Calculated properties

ScGaY2N4 (Cmmm) by HSE06 hybrid DFT -> calculated energy gap 1.70 eV